Simulation summary

r2SCAN predicts that Sr2ScTaO6 [I4/m] (remark: doubtful) has a hole eff. mass (directional harmonic avg.) of 2.093 m₀.

LDA predicts that InGa3P2As2 [P3m1] has a mean atomic volume of 22.0 A^3/atom.

r2SCAN predicts that BiSb3Ge2O10 [P1] has a mean atomic volume of 14.7 A^3/atom.

BLYP predicts that NaLi2TaO4 [C2/m] (remark: doubtful) has a CBM effective mass of 1.13 m₀.